Simulation summary

Q: What does rev-vdW-DF2 give for the reaction Ta(CH3)3Cl2* → Ta(CH3)3Cl* + Cl* on Al-terminated Al3Ta(110) precovered with 17.2 H per nm² (1.4 nm² cell) (remark: the barrier may be too high, as the path starts above the reactants' lowest state; the surface itself rearranges; the layer rearranges into a higher form than its reference, and a lower one may exist; the search may have missed a lower arrangement of the layer; may include a further rebuilding of the surface)?
A: The Ta-Cl distance in the transition state (breaking bond) is 3.21 Å, the magnitude of the transition state's imaginary frequency (rigid slab) is 36 cm-1, the net Bader charge on the adsorbate in the transition state is -0.30 e and the zero-point correction to the forward barrier is -0.03 eV.